According to PBEsol on r2SCAN geometries, a recoil event initiated on the tellurium sublattice of Sb₂Te₃ (tetradymite structure, site with 6 Sb neighbours, 140 atoms, T = 0 K, r2SCAN+rVV10 lattice, knock-on along [0.66 -1 0.34 -0.02] at 48° to the closest bond direction, path passing 0.9 Å from the Te atom 4.2 Å ahead, one run, E_PKA = 15.7 eV) (remark: not checked against measurements) has a stored energy of the relaxed damage of 3.28 eV.

At the r²SCAN level, a recoiling C atom in SiC (space group P63mc) (4H polytype, on one of the polytype's inequivalent sites, bonded to 4 Si, 192-atom cell at 0 K, kicked along [-1 0.52 0.48 0.73], 45° from pointing at a bonded neighbour, on a line that passes 0.9 Å from the Si atom 4.3 Å ahead, one trajectory after a recoil of 27.1 eV) (remark: not checked against measurements; run without spin, though a magnetic state lies lower) shows a stored energy of the relaxed damage of 11.72 eV.

At the r2SCAN molecular dynamics level, a recoil event initiated on the nitrogen sublattice of BN (space group F4̄3m) (PKA bonded to 4 B, 184-atom supercell, T = 0 K, recoil about 3° off [110] and 33° from the direction to a bonded neighbor, impact parameter 0.1 Å with the N atom 2.5 Å ahead) (remark: not checked against measurements) shows a stored energy of the relaxed damage for a recoil energy of 29.7 eV of 14.58 eV.

At the r2SCAN molecular dynamics level, a recoil event initiated on the fluorine sublattice of AlF₃ (α-AlF₃, 2-fold coordinated by Al, 176-atom supercell at 0 K, recoil along [-0.81 -0.19 1 0.1], 79° from the nearest bond direction, impact parameter 0.8 Å to the F atom 3.3 Å ahead) (remark: not checked against measurements; may depend on the cell's size, as an interstitial ended nearer an image of its vacancy) shows a stored energy of the relaxed damage for a recoil energy of 35.7 eV of 5.48 eV.

According to HSE06 on r2SCAN geometries, a recoil event initiated on the phosphorus sublattice of InP (space group F4̄3m) (E_PKA = 10.9 eV, single run, coordination 4 In, 144-atom box, 0 K, recoil angle ≈3° to [100] and 52° to a PKA-to-neighbor bond vector, impact parameter b = 1.9 Å for In 4.5 Å ahead) (remark: not checked against measurements) has a stored energy of the relaxed damage of 6.01 eV.

At the r2SCAN molecular dynamics level, a recoil event initiated on the oxygen sublattice of O₂Si (180-atom α-quartz-type supercell at 0 K, primary knock-on atom with 2 bonded Si neighbors, impulse approx. 3° from a PKA→Si bond vector and 3° from the direction toward a bonded neighbor, polar angle 71° from c, Si atom at forward distance 1.6 Å and perpendicular distance 0.1 Å) (remark: not checked against measurements) shows a stored energy of the relaxed damage for a recoil energy of 51.4 eV of 18.82 eV.